Simulation summary

formula & space group & method & vibrational Helmholtz free energy at 50 K [meV per atom] & vibrational Helmholtz free energy at 100 K [meV per atom] & vibrational Helmholtz free energy at 200 K [meV per atom] & vibrational Helmholtz free energy at 298 K [meV per atom] & vibrational Helmholtz free energy at 600 K [meV per atom] & vibrational Helmholtz free energy at 1000 K [meV per atom] \\
\hline
Ag$_3$Sm$_2$CsTe$_5$ & Cmcm & r²SCAN+rVV10 & 15 & 6 & -27 & -72 & -255 & -557 \\